diamond cubic Si (Fd-3m), B on Si's site next to interstitial C, net spin 0 μB at charge +1 and 1 μB at charge 0 | r2SCAN (remark: one charge would lose its carrier to a band) | ΔQ in the one-dimensional configuration coordinate diagram (+1/0): 5.90 amu^½ Å | max. atomic displacement, +1/0: 0.72 angstrom
m-hafnium oxide, complex formed by Li in an interstitial position and a Sn-for-Hf substitution, net spin 0 μB at charge +1 and 1 μB at charge 0 | r2SCAN (remark: one charge is never the lowest (negative U)) | ΔQ in the one-dimensional configuration coordinate diagram (+1/0): 2.15 amu^½ Å | max. atomic displacement, +1/0: 0.23 angstrom
4H-silicon carbide (P63mc, #186), complex formed by H in an interstitial position and an O-for-C substitution, on the hexagonal site of C, net spin 0 μB at charge +3 and 1 μB at charge +2 | HISS (remark: one charge is never the lowest (negative U); the pair isn't bound at some charges) | ΔQ in the one-dimensional configuration coordinate diagram (+3/+2): 4.21 amu^½ Å | max. atomic displacement, +3/+2: 0.87 angstrom
alpha-alumina, complex formed by an O vacancy defect and an Y-for-Al substitution, net spin 0 μB at charge 0 and 1 μB at charge -1 | HSE06 | ΔQ in the one-dimensional configuration coordinate diagram (0/-1): 1.86 amu^½ Å | max. atomic displacement, 0/-1: 0.17 angstrom
zinc-blende aluminum arsenide (F-43m, #216), Ti-for-Al substitution, net spin 1 μB at charge 0 and 2 μB at charge -1 | HSE06 | ΔQ in the one-dimensional configuration coordinate diagram (0/-1): 1.21 amu^½ Å | max. atomic displacement, 0/-1: 0.05 angstrom
wurtzite aluminum nitride (P63mc, #186), Tc-for-Al substitution, net spin 1 μB at charge +1 and 0 μB at charge 0 | HSE06 | ΔQ in the one-dimensional configuration coordinate diagram (+1/0): 1.38 amu^½ Å | max. atomic displacement, +1/0: 0.11 angstrom
sinoite (disilicon dinitride oxide), Sb-for-Si substitution, net spin 0 μB at charge -1 and 1 μB at charge -2 | r2SCAN (remark: one charge is never the lowest (negative U); the same atoms are lower as another defect) | ΔQ in the one-dimensional configuration coordinate diagram (-1/-2): 4.95 amu^½ Å | max. atomic displacement, -1/-2: 0.58 angstrom
InGaZnO4 (P2/m), Al on Zn's site next to a vacancy of Zn, with its cations ordered, net spin 1 μB at charge +2 and 0 μB at charge +1 | HISS (remark: one charge is never the lowest (negative U)) | ΔQ in the one-dimensional configuration coordinate diagram (+2/+1): 3.10 amu^½ Å | max. atomic displacement, +2/+1: 0.26 angstrom
cubic yttrium oxide (Ia-3, #206), Sb-for-Y substitution, on the Y site with 6 O neighbours at a mean 2.28 Å, net spin 1 μB at charge +1 and 0 μB at charge 0 | HSE06 (remark: one charge is never the lowest (negative U)) | ΔQ in the one-dimensional configuration coordinate diagram (+1/0): 2.88 amu^½ Å | max. atomic displacement, +1/0: 0.34 angstrom
O vacancy near the interface of amorphous SiO2 on monolayer MoS2, 3.5 Å into the amorphous SiO2 from interface 2, at a site bonded to 2 Si | HSE06+D3(BJ) (remark: one site in one model; a metastable level; includes a wider rearrangement of the stack; not converged with the cell's size; this method missed its lab check; includes rebonding) | ΔQ = (Σ m_i ΔR_i²)^½ between charge states +1 and 0: 18.4 amu^½ Å
wurtzite ZnO (P63mc), Au on Zn's site, net spin 0 μB at charge +1 and 1 μB at charge 0 | HSE06 | ΔQ in the one-dimensional configuration coordinate diagram (+1/0): 6.85 amu^½ Å | max. atomic displacement, +1/0: 0.90 angstrom
near-interface Si vacancy, HfO2/SiO2 on (001) Si0.75Ge0.25 strained to the Si lattice, 1.6 Å into the Si0.75Ge0.25 from interface 4, the lower (001) face of Si0.75Ge0.25 against SiO2, at a site bonded to 4 Si | HSE06 (remark: one site in one model; one charge is only metastable; the defect moves or rebonds away from this site; includes a wider rearrangement of the stack; not converged with the cell's size; this method missed its lab check; includes rebonding) | ΔQ = (Σ m_i ΔR_i²)^½ between charge states +1 and 0: 13.3 amu^½ Å
β-Ga2O3 (C2/m), Li on Ga's site next to interstitial H, on the Ga site with 4 O neighbours at a mean 1.84 Å, net spin 1 μB at charge 0 and 0 μB at charge -1 | DD-r²SCAN | ΔQ in the one-dimensional configuration coordinate diagram (0/-1): 2.38 amu^½ Å | max. atomic displacement, 0/-1: 0.20 angstrom
cubic zinc selenide, P-for-Se substitution, net spin 1 μB at charge 0 and 0 μB at charge -1 | r2SCAN (remark: depends on the cell's size) | ΔQ in the one-dimensional configuration coordinate diagram (0/-1): 1.23 amu^½ Å | max. atomic displacement, 0/-1: 0.05 angstrom
α-quartz germanium dioxide (P3121, #152), Al-for-Ge substitution, net spin 2 μB at charge +1 and 1 μB at charge 0, in a metastable form at charge +1 | DD-r²SCAN | ΔQ in the one-dimensional configuration coordinate diagram (+1/0): 4.23 amu^½ Å | max. atomic displacement, +1/0: 0.33 angstrom
periclase (magnesium oxide), Zn-for-Mg substitution, net spin 1 μB at charge +1 and 0 μB at charge 0 | HISS | ΔQ in the one-dimensional configuration coordinate diagram (+1/0): 1.19 amu^½ Å | max. atomic displacement, +1/0: 0.10 angstrom
near-interfacial O_i defect in the a-HfO2/single-layer MoS2 heterostructure, 0.1 Å into the monolayer MoS2 from interface 1, bonded to 1 S at charge 0, bonded to 1 H + 1 Hf at charge -2 | HSE06+D3(BJ) (remark: one site in one model; a metastable level; the defect moves or rebonds away from this site; this method missed its lab check; includes rebonding) | ΔQ = (Σ m_i ΔR_i²)^½ between charge states -1 and -2: 9.4 amu^½ Å
alpha-quartz silica, complex formed by H in an interstitial position and a Zr-for-Si substitution, net spin 1 μB at charge 0 and 0 μB at charge -1, in a metastable form at charge 0 | r2SCAN (remark: one charge is never the lowest (negative U)) | ΔQ in the one-dimensional configuration coordinate diagram (0/-1): 3.93 amu^½ Å | max. atomic displacement, 0/-1: 0.94 angstrom
ordered Hf0.5Zr0.5O2 (Pc, #7), Al-for-Hf substitution, net spin 1 μB at charge 0 and 0 μB at charge -1 | HSE06 (remark: the same atoms are lower as another defect) | ΔQ in the one-dimensional configuration coordinate diagram (0/-1): 3.14 amu^½ Å | max. atomic displacement, 0/-1: 0.21 angstrom
interstitial O atom in the vicinity of the a-HfO2/a-In2O3 interface, 1.7 Å into the amorphous HfO2 from interface 2, bonded to 2 In + 1 O at charge +2, bonded to 2 Hf + 1 In at charge -2 | HSE06 (remark: one site in one model; includes a wider rearrangement of the stack; the defect moves or rebonds away from this site; not converged with the cell's size; this method missed its lab check; includes rebonding) | ΔQ = (Σ m_i ΔR_i²)^½ between charge states 0 and -2: 35.4 amu^½ Å
O_i close to the Si(111)–SiO2 boundary, 5.6 Å into the amorphous SiO2 from interface 2, bonded to 2 Si at charge 0, bonded to 2 Si at charge -2 | HSE06 (remark: one site in one model; the defect moves or rebonds away from this site; its depth differs with its charge; this method missed its lab check; includes rebonding) | ΔQ = (Σ m_i ΔR_i²)^½ between charge states 0 and -2: 18.1 amu^½ Å
P-on-Si substitutional center near the interface of SiO2 with the polar basal planes of 4H-SiC, 2.3 Å into the amorphous SiO2 from interface 2, the C face, (000-1), of 4H-SiC against SiO2, at a site bonded to 1 C + 3 O | HSE06 (remark: one site in one model; one charge is only metastable; its depth differs with its charge; this method missed its lab check; includes rebonding) | ΔQ = (Σ m_i ΔR_i²)^½ between charge states +1 and -1: 8.4 amu^½ Å
O interstitial near the HfO2/GaN(0001) interface, 4.4 Å into the amorphous HfO2 from interface 2, the N face, (000-1), of GaN against HfO2, bonded to 3 Hf + 1 O at charge 0, bonded to 4 Hf at charge -2 | HSE06 (remark: one site in one model; a metastable level; includes a wider rearrangement of the stack; not converged with the cell's size; this method missed its lab check; includes rebonding) | ΔQ = (Σ m_i ΔR_i²)^½ between charge states 0 and -1: 49.4 amu^½ Å
V_As near the In0.5Ga0.5P/GaAs(001) interface, with the In0.5Ga0.5P pseudomorphic, 7.7 Å into the GaAs from interface 1, at a site bonded to 4 Ga | HSE06 (remark: one site in one model; the defect moves or rebonds away from this site; not converged with the cell's size; this method missed its lab check; includes rebonding) | ΔQ = (Σ m_i ΔR_i²)^½ between charge states -1 and -3: 21.5 amu^½ Å